{"formula": "HfRuIr2Ga2", "sg": "P-3m1", "xc": "r2SCAN+rVV10", "formation energy [eV/atom]": -0.71}